Calculated properties

crystal & case & functional & remark & result \\
\hline
the reaction Ru(chd)(CO)3* + O* → Ru(cyclo[CH2CHCHCHCHCH])(CO)3* + OH* on Ru(0001) precovered with 7.5 O per nm² & 1.59 nm² cell, chd: 1,3-cyclohexadiene & r2SCAN+rVV10//rev-vdW-DF2 & the same calculation in rev-vdW-DF2 missed its lab check on clean surfaces' barriers; the clean surface's cell may differ in width & coverage-induced shift of the transition-state energy from its clean-surface value, both relative to the gas phase 1.85 eV \\
SiH4 on the hydrogen-terminated diamond (111) surface (one H per top-layer C atom) & coverage 1.14 per nm², intact & r2SCAN+rVV10 & - & shortest non-bonded adsorbate Si to surface H distance 3.22 Å; largest Si-H bond length change, adsorbed minus free molecule 0.002 Å \\